the Ga(OH)<sub>2</sub>(H<sub>2</sub>O)-OZn(OH)(H<sub>2</sub>O)<sub>2</sub> + H<sub>3</sub>PO<sub>4</sub> reaction in water (Ga-O cleavage, cluster model of In, Ga, Zn or Sn oxide, e.g. IGZO, ITO) (1 M etchant, +3 explicit H2O, direct reaction, no adduct formed) was studied in ωB97M-V/SMD//B3LYP-D4 (remark: this method missed its lab check; the change with temperature is unreliable; another path, with a much lower barrier, may be taken instead; the metal has fewer neighbors than in many solids, so may react far more easily than its film; the metal may hold too few waters; ωB97M-V's barriers on metals are below measured ones; forms with a further bridge, which can be much lower, were left out), where its ΔG‡(80 °C, largest rise from reactants or any earlier minimum) equals 39.9 kJ mol⁻¹, its log10 of the Eyring rate constant per bond (s⁻¹) at 80 °C and 1 M etchant equals 7.0, its ΔG‡(160 °C, largest rise from reactants or any earlier minimum) equals 40.5 kJ mol⁻¹ and its log10 of the Eyring rate constant per bond (s⁻¹) at 160 °C and 1 M etchant equals 8.1.
Within r²SCAN, an In atom (bonded to 6 O at 2.07 to 2.35 Å) (the lower in coupling of 2 such) in non-crystalline In–Ga–Zn oxide with [In]:[Ga]:[Zn] = 3:1:1 (quenched, defect-free, sample ID 7) (remark: such values missed their lab check, which had only other elements; a learned potential made the glass) is found to have a C_Q(¹¹⁵In) of -152 MHz and an asymmetry parameter η of the electric field gradient tensor of 0.20.
Within HSE, Ta_Se in free-standing monolayer 2H-WSe<sub>2</sub> (remark: such values missed their lab check) is found to have a charge-state transition level (+1/0) referenced to the VBM of 1.12 eV, a charge-state transition level (+1/0) under the CBM of 0.96 eV, a vacuum-referenced (+1/0) charge transition level of -4.36 eV, a charge-state transition level (0/-1) referenced to the VBM of 1.92 eV, a charge-state transition level (0/-1) under the CBM of 0.16 eV and a vacuum-referenced (0/-1) charge transition level of -3.55 eV.
interstitial F at the coincidence interface of Si-terminated CoSi2(111) with N-terminated wurtzite AlN(000-1) (one solute per 1.10 nm² of interface, lattice-matched at 9:13 surface cells with a 13.9° twist, mismatch strain of 0.7% and 0.7% taken up by AlN) was studied in r²SCAN (remark: not checked against measurements; an idealized interface, with no sites tried inside the AlN), where its segregation energy from its most stable form, which pushes one Co off its site into an interstice, in bulk CoSi2 (negative if bound) (most stable site) equals -1.85 eV.
Within HSE, vacant O site in amorphous In–Sn–Zn oxide (In:Sn:Zn = 4:1:1) (mean of 3 O sites, each with 2 In + 1 Sn nearest neighbours, E<sub>F</sub> = CBM, against ½O<sub>2</sub>) (remark: a learned potential made the glass; not checked against measurements) is found to have an energy required to form the defect in charge state +2 of 1.31 eV.
An In atom (bonded to 5 O; to 6 O without the defect; 2.40 Å from the defect) at an O vacancy holding one H (charge +1; as H on metal; the missing O was bonded to 2 In and 1 Ga; nearest metals Ga at 1.9 Å, In at 2.1 Å, In at 2.4 Å, Ga at 3.0 Å and In at 3.1 Å) in In-Ga-O in the amorphous phase (In:Ga at. ratio 2:1) was studied in LAK on r2SCAN geometries (remark: such values missed their lab check, which had only other elements; a learned potential made the glass), where its C_Q(¹¹⁵In) equals -208 MHz.
Nb on Si's site at the perfect screw dislocation in silicon carbide [F-43m] (Burgers vector 1/2⟨110⟩, line along ⟨110⟩, core structure: glide set, reconstructed with a double period, one defect per 12.3 Å of line) was studied in HSE06 on r2SCAN geometries (remark: not checked against measurements), where its lowest-formation-energy charge state in the dislocation core, E<sub>F</sub> at midgap equals 1 e, its equilibrium charge state q in the bulk for E<sub>F</sub> = E<sub>VBM</sub> + E<sub>g</sub>/2 equals 1 e and its ε(+1/0) − E<sub>VBM</sub>,bulk at the core equals 1.66 eV.
Within r²SCAN, an In atom (bonded to 6 O at 2.07 to 2.33 Å) in In-Ga-O in the amorphous phase (In:Ga at. ratio 1:5) (quenched, defect-free, sample ID 4) (remark: such values missed their lab check, which had only other elements; a learned potential made the glass; the sign means little, as η is near 1) is found to have a C_Q(¹¹⁵In) of 191 MHz and an asymmetry parameter η of the electric field gradient tensor of 0.94.
Within B3LYP-D4/C-PCM, the third transition state in the aqueous cleavage of the Si-O bond of Si(OH)F2-OH by water (helped by H3PO4) (3 further explicit waters, etchant at 1 mol/L, associative path; at this point: H transfer) is found to have a length of the Si–O bond to the leaving group of 1.702 angstrom and a magnitude of the imaginary frequency ν‡ of 474 cm^-1.
Within r2SCAN+rVV10, the band of the bend of OH bonded to two Zn (mixed with the bend of OH bonded to Al and In; bend of OH bonded to Ga; the higher in wavenumber of 2 such; one mode per cell) at the reacting site before the step O-AlCl2* + H2O → O-AlCl(OH)* + HCl (earlier: AlCl3 monomer binds at O-H and loses Cl as HCl) on amorphous InGaZnO4 with 6.9 OH per nm² (1.2 nm² cell) (remark: one small patch, and a learned potential made the glass) is found to have a relative contribution of the named vibration to the band of 41 %.
Within GGA-PBEsol, an oxygen vacancy complexed with carbon incorporated on the oxygen sublattice in cubic yttrium(III) oxide [Ia-3] (at the lowest point of the migration energy curve) (remark: a rival form or path lies close; not checked against measurements) is found to have a trace of the relaxation volume tensor for q = -2, E<sub>F</sub> at the VBM of 10.6 Å^3 and a relaxation volume (charge state -2, electron reservoir at the CBM) of 2.4 Å^3.
An In atom (bonded to 6 O; 3.68 Å from the defect) at interstitial H (charge -1; as a hydroxyl; nearest metals In at 2.6 Å, In at 2.7 Å, In at 2.7 Å, In at 3.0 Å and In at 3.1 Å) in non-crystalline In–Ga–Zn oxide with [In]:[Ga]:[Zn] = 4:1:1 was studied in r²SCAN (remark: not checked against measurements; a learned potential made the glass; it may ionize in a larger cell; metals trap two of the electrons, and in HSE06 such forms are almost never as stable as charge +1; without the cell's charged background, about 0.2 eV higher per unit of positive charge; with the core hole its sign may differ), where its initial-state In 1s core-level shift (CLS) from the mean In binding energy in the defect-free film equals -0.18 eV and its initial-state In 1s core-level binding energy shift relative to the same atom in the defect-free structure equals -0.03 eV.
Within optB86b-vdW on r2SCAN geometries, vanadium diffusing by the vacancy mechanism in ruthenium aluminide [Pm-3m] (on the Al sublattice, in a pair with one Al vacancy) (remark: the same calculation in r2SCAN missed its lab check; a lower, disordered structure isn't counted; a lower path may be missing; the vacancy wasn't relaxed in its final electronic state) is found to have an activation energy of diffusion at a fixed vacancy concentration of 3.45 eV.
A substitutional platinum dopant complexed with a substitutional bismuth dopant in silicon (charge 0, spin 1/2, about Cs symmetry, nucleus: Si with 4 Si at 2.35 to 2.36 Å, 3.47 Å from the atom with the most spin) was studied in PBEsol on HSE06 geometries (remark: the ground state is unsure; the isotropic part lacks core polarization), where its ²⁹Si isotropic hyperfine coupling constant equals -15.2 MHz and its anisotropic ²⁹Si hyperfine constant b (A∥ = a + 2b) equals -2.46 MHz.
Within PBEsol on r2SCAN geometries, magnesium diffusing by the vacancy mechanism in titanium monosilicide [Pnma] (substituting for Si, with an Si vacancy partner, cell setting b < c < a) (remark: the same calculation in r2SCAN missed its lab check; an upper bound) is found to have an activation energy of diffusion at a fixed vacancy concentration of 2.83 eV.
Within r2SCAN+rVV10//rev-vdW-DF2, the reaction CH3N(CH3)CH2CHN(CH3)CH3* → CH3N(CH3)CH2CH* + N(CH3)2* on Co/Si-terminated CoSi2(110) (remark: the same calculation in rev-vdW-DF2 missed its lab check) is found to have a barrier height from the adsorbed reactant to the transition state of 0.99 eV.
Within LC-ωPBE-D3(BJ)/SMD//B3LYP-D4, the aqueous oxidation of the Ga-As bond of Ga(OH)2(H2O)-AsH2 (a cluster model of GaAs) by Cl2 (3 further explicit waters, etchant at 1 mol/L, multistep oxidation) (remark: this method missed its lab check; includes the metal's uptake of water; the metal may hold too few waters) is found to have a G(reactant complex) − G(separated reactants) at 25 °C of 9.4 kJ mol⁻¹, a Gibbs energy of the intermediate relative to the separated reactants (with the bond whole and no new group other than water on the metal after the oxidant has split, 25 °C) of -218.2 kJ/mol, a ΔG(TS2) relative to separated reactants at 25 °C, Ga–Cl forms and Ga–As breaks of -209.0 kJ mol⁻¹ and a product-complex free energy at 25 °C, referenced to the free reactants of -312.1 kJ mol⁻¹.
Within RPBE//r2SCAN+rVV10, the etch reaction PdCl2(s) + HI(g) → PdClI(g) + HCl(g) of bulk PdCl2 [Pnnm] (remark: only r2SCAN+rVV10 has a lab check's verdict; another spin state is close in energy) is found to have an overall reaction energy, normalized per atom removed of 0.86 eV.
the gas-phase ligand exchange Ta((CH3)3CN)(N(CH3)2)3 + SiH2I2 → Ta((CH3)3CN)(N(CH3)2)2I + SiH2IN(CH3)2 was studied in ωB97X-D3(BJ), where its singlet TS entropy with respect to the isolated reactants (step 2 of 2, 298 K, 1 bar) equals -222.3 J/(mol K) and its zero-point part of the activation enthalpy with respect to the separated reactants in step 2 of the 2-step singlet mechanism equals 11.8 kJ mol⁻¹.
Within ωB97M-V/SMD//B3LYP-D4, aqueous OH⁻ scission of the corner Si-C bond of Si(OH)-CH<sub>2</sub> in the Si<sub>4</sub>(CH<sub>2</sub>)<sub>6</sub> cage cluster (other corners H-terminated), modelling SiC (3 additional explicit water molecules, 1 M etchant, associative mechanism) (remark: this method missed its lab check) is found to have a ΔE<sub>elec</sub> of the reactant complex vs. separated reactants of -61.1 kJ mol⁻¹, a ΔE<sub>elec</sub> of TS1 (Si-O formation) vs. separated reactants of 17.0 kJ mol⁻¹, a relative electronic energy of the adduct intermediate (separated reactants set to zero) of 5.1 kJ mol⁻¹, an electronic energy of TS2 (Si-C bond cleavage and H transfer) relative to the separated reactants of 61.2 kJ mol⁻¹ and a product complex (PC) electronic energy relative to infinitely separated reactants of -129.8 kJ mol⁻¹.
Within r2SCAN+rVV10//rev-vdW-DF2, the dissociation of adsorbed Si<sub>2</sub>Cl<sub>6</sub> into adsorbed SiCl<sub>2</sub>SiCl<sub>3</sub> and Cl on the Si-terminated C54-TiSi<sub>2</sub>(111) surface precovered with 3.7 N(CH<sub>3</sub>)<sub>2</sub>/nm² (supercell area of 1.36 nm²) (remark: the same calculation in rev-vdW-DF2 missed its lab check on clean surfaces' barriers; the barrier may be too low, as DFT didn't follow the whole path) is found to have a barrier height from the adsorbed reactant to the transition state of 1.10 eV and a transition-state energy relative to the gas-phase reactant of 0.59 eV.
a shorted capacitor of polar (Pca21) HfO2 (001) between Ti-ended TiN(111) electrodes (8 cation planes thick, rock-salt TiN strained to fit the film, abrupt single-domain model, polarization counted from cubic fluorite, with 1 O removed for each outermost cation at its top interface, polarized away from the top interface, planes counted from the interface that the polarization points away from) was studied in r2SCAN+rVV10 (remark: not checked against measurements), where its out-of-plane polar shift between the cation and anion sublattices at cation layer 2 equals 0.26 angstrom, its out-of-plane polar shift between the cation and anion sublattices at cation layer 3 equals 0.28 angstrom, its out-of-plane polar shift between the cation and anion sublattices at cation layer 4 equals 0.28 angstrom, its out-of-plane polar shift between the cation and anion sublattices at cation layer 5 equals 0.29 angstrom, its out-of-plane polar shift between the cation and anion sublattices at cation layer 6 equals 0.28 angstrom and its out-of-plane polar shift between the cation and anion sublattices at cation layer 7 equals 0.28 angstrom.
The band of the antisymmetric C-H stretch of CH3 bonded to C (2 modes per cell) at the reacting site before the step Et* → CH2=CH2* + H* (earlier: Et is adsorbed alone) on Ru(0001) with no preadsorbed species (1.0 nm² surface cell) was studied in r2SCAN+rVV10 (remark: such values missed their lab check in r2SCAN+rVV10), where its ω<sub>harm</sub> (lowest mode of the band) equals 3072 cm^-1 and its harmonic vibrational frequency of the band's highest mode equals 3100 cm^-1.
Within binary-encounter-Bethe (BEB) theory on G0W0 levels//ωB97X-D3(BJ), gaseous W(tBu)F5 (name: (tert-butyl)pentafluorotungsten) (remark: not checked against measurements) is found to have a σ<sub>ion</sub> (total, electron impact, 12 eV) of 0.141 Å², a σ<sub>ion</sub> (total, electron impact, 15 eV) of 0.986 Å², a σ<sub>ion</sub> (total, electron impact, 20 eV) of 4.76 Å², a σ<sub>ion</sub> (total, electron impact, 30 eV) of 11.5 Å², a σ<sub>ion</sub> (total, electron impact, 50 eV) of 18.0 Å² and a σ<sub>ion</sub> (total, electron impact, 70 eV) of 20.3 Å².
Within HSE06 ΔSCF on r2SCAN+rVV10 geometries, an Al atom (in C4H10AlO4; bonded to 2 O, and to 3 O of the surface) of the adsorbed product of the step O-AlMe(OiPr)* + O3 → O-Al(OiPr)(OOOMe)* (earlier: AlMe2(OiPr) monomer binds at O-H and loses Me as CH4) on hydroxylated α-Al<sub>2</sub>O<sub>3</sub>(0001) surface with 15.3 bridging OH groups per nm² (areal coverage of 0.73 per square nanometer) (remark: its lab check passed, but had no case like this; the product may have lower forms) is found to have a ΔBE(Al 2p3/2) vs. the substrate peak of 0.39 eV.
An oxygen vacancy complexed with hafnium incorporated on the indium sublattice in bixbyite indium sesquioxide [Ia-3] (at the In site with 6 O neighbors (average distance 2.19 Å), spin moment 0 μB in the +3 charge state and 1 μB in the +2 charge state) was studied in HISS (remark: the pair isn't bound at some charges; the host also self-traps holes; such values missed their lab check), where its PL band width W(0 K) for hole capture by the +2 state equals 0.45 eV.
A gallium vacancy complexed with silicon incorporated on the gallium sublattice in gallium(III) arsenide (Cs-symmetric defect, net charge -2) was studied in r²SCAN, where its average Si–As bond length (4 bonds of the defect Si, 64-site supercell, single k-point) equals 2.398 angstrom and its total spin magnetic moment equals 0 μB.
Lithium incorporated on the aluminum sublattice in vanadium aluminum carbide [P6<sub>3</sub>/mmc] was studied in PBEsol on r2SCAN geometries (remark: not checked against measurements), where its heat of solution of lithium (references: bulk Li and bulk Al) equals 1.33 eV.
H transfer to the surface (SiH<sub>2</sub>Cl<sub>2</sub>* → SiHCl<sub>2</sub>* + H*) on the Si-terminated NiSi<sub>2</sub>(111) slab with a preadsorbed Ni layer of 15.6 atoms nm⁻² (supercell area of 1.15 nm²) was studied in RPBE//rev-vdW-DF2 (remark: an adsorbed state may be short-lived; it may split as it lands; the top lies below the separated reactants or products), where its barrier height from the adsorbed reactant to the transition state equals 0.08 eV.
Within DD-PBE0 on HSE06 geometries, hafnium incorporated on the aluminum sublattice complexed with boron incorporated on the aluminum sublattice in aluminum nitride (charge 0, spin 1/2, about C1 symmetry, nucleus: Hf with 5 N at 2.06 to 2.82 Å, part of the defect and with the most spin) (remark: hardly checked against measurements for such a metal; the orbital term is left out, and may be large; the isotropic part lacks core polarization) is found to have an isotropic hyperfine coupling constant of ¹⁷⁷Hf of 58.8 MHz and a ¹⁷⁷Hf dipolar HFC A<sub>dip</sub> (A∥ = A<sub>iso</sub> + 2A_dip) of 11.6 MHz.
An interstitial silver atom in zinc telluride was studied in r2SCAN+rVV10 with HSE06 band edges (remark: a lower state may be missing), where its highest stable defect charge state equals 1 e.
Within r²SCAN, interstitial H in a stack of amorphous Al2O3 between TiN(001) electrodes with 5.2 more O per nm² (3.2 Å inside the electrode from interface 1, 8.6×10¹³ per cm²) (remark: one site in one model) is found to have a shortest interatomic distance from the H atom to a bonded neighbor, Ti of 1.770 angstrom and a hydrogen Bader charge of -0.39 e.